Calculated properties

We ran AM05 on cubic CsN$_4$RbV$_2$ (#216) and found that its cell volume per atom is 18 A^3/atom.
We ran HSE06 hybrid DFT on monoclinic CGa$_3$N$_3$Si (#6) and found that its calculated bandgap energy is 3.9 eV.
When tetragonal InRuZr$_2$ (#123) (P = 8 GPa) is calculated with PET-OMAD-S (machine-learned potential), the lowest q = 0 optical phonon frequency ν$_{opt}$ (minus sign if imaginary) is 104.8 1/cm.
We ran DFT (PBEsol) on tetragonal AuBa$_2$CuO$_4$ (#123) (-3% equibiaxial strain in (100), other strain components zero) and found that its lowest q = 0 optical phonon frequency ν$_{opt}$ (minus sign if imaginary) is 68.02 1/cm.
We ran PET-OMat-S+D3(BJ) (machine-learned potential) on monoclinic K$_2$Li$_2$MgTe$_4$Zn (#8) and found that its G$_H$ is 14.56 GPa, its aggregate Young's modulus Y (VRH) is 36.64 GPa, its maximum zone-centre vibrational frequency of the computational cell is 354.8 1/cm, its ΔE$_{mix}$ vs. P3m1 KLiZnTe$_2$ and P3m1 KLiMgTe$_2$ is 2.464 meV/atom, its Poisson's ratio (Hill) is 0.259 and its polycrystalline P-wave velocity is 3.374 km/s.
When Sn3PbO6 (R3) is calculated with DFT (PBEsol), the cell volume per atom is 18 A^3/atom.
We ran r2SCAN meta-GGA on TlGeP (P3m1) (remark: without LO-TO splitting) and found that its ω$_{max}$(Γ) is 351 1/cm.
We ran r2SCAN meta-GGA on rhombohedral AgAsSr$_2$ (#166) and found that its formation energy is -0.8 eV per atom.
We ran PBEsol+SOC on trigonal FeIrSe$_6$Sr (#149) and found that its density of states N(E) averaged over approximately E$_F$ ± 0.2 eV is 0.514 states/eV per atom, its maximum atom-resolved spin moment is 1.127 Bohr magnetons and its maximum absolute site-resolved orbital moment m$_{orb}$ is 0.054 Bohr magnetons.
When triclinic F$_6$MnSn (#2) is calculated with N12-SX (remark: not the ground state), the calculated bandgap energy is 3.4 eV.
When beta1-AlCu$_3$ is calculated with AM05, the lowest q = 0 optical phonon frequency ν$_{opt}$ (minus sign if imaginary) is 164.5 1/cm.
We ran optB86b-vdW on ZrVSi (P4/nmm) (remark: doubtful: it includes the strain energy of another functional's geometry) and found that its formation energy is -0.8 eV per atom.
We ran HSE06 hybrid DFT on tetragonal Lu$_4$N$_3$ (#139) and found that its formation energy is -1.5 eV per atom.
When rhombohedral AlInN$_5$Sc$_3$ (#160) is calculated with DFT (PBEsol), the cell volume per atom is 11 A^3/atom.
We ran r2SCAN meta-GGA on orthorhombic vanadium monoboride (#62) (same cell size and shape as MnB) and found that its lowest q = 0 optical phonon frequency ν$_{opt}$ (minus sign if imaginary) is 313.2 1/cm.
When trigonal Ir$_2$Ni (#164) is calculated with RPA@r2SCAN (remark: doubtful: it includes the strain energy of another functional's geometry), the formation energy is 0.1 eV per atom.
When tetragonal Al$_5$Ni (#123) is calculated with PET-OMat-S (machine-learned potential), the G$_H$ is 24.84 GPa, the aggregate Young's modulus Y (VRH) is 68.31 GPa, the C$_{11}$ is 138.8 GPa, the C$_{12}$ is 80.81 GPa, the C$_{13}$ is 62.76 GPa and the C$_{33}$ is 131.2 GPa.
We ran DFT (PBEsol) on half-Heusler MgPtSb (#216) (-0.5% (110) biaxial strain) and found that its calculated bandgap energy is 0.0 eV.
We ran DFT (PBEsol) on SrMgCuGa (R3m) and found that its lowest q = 0 optical phonon frequency ν$_{opt}$ (minus sign if imaginary) is 82.88 1/cm, its phonon contribution to the basal-plane electrical resistivity at 300 K is 18.48 μΩ-cm, its 300 K lattice-scattering resistivity along c is 57.48 μΩ-cm, its λ is 0.474 and its electronic mean free path ℓ at 300 K is 6.397 nm.
When SnGe3Si6 (R3m) (-1.2% biaxial strain in the (0001) plane) is calculated with r2SCAN0, the cell volume per atom is 22 A^3/atom.
When triclinic Al$_2$O$_3$S$_3$Si$_2$ (#1) is calculated with r2SCAN meta-GGA, the cell volume per atom is 14 A^3/atom.
We ran DFT (PBEsol) on the Ru-Pt-Cu-Al compound RuPtCuAl₃ (I4/mmm) (remark: doubtful: the cell and its end members may not have kept one structure) and found that its ΔE$_{mix}$ vs. P4/mmm Ru$_2$CuAl$_3$ and P4/mmm Pt$_2$CuAl$_3$ is -39.42 meV/atom.
When hexagonal GeHfNi (#186) is calculated with r2SCAN+rVV10, the formation energy is -0.8 eV per atom.
When rhombohedral AsCo$_3$Mg$_2$ (#166) is calculated with HSE06 hybrid DFT (remark: doubtful: the run may have ended in a false, metastable or unconverged electronic or spin state), the lowest q = 0 optical phonon frequency ν$_{opt}$ (minus sign if imaginary) is -260.3 1/cm.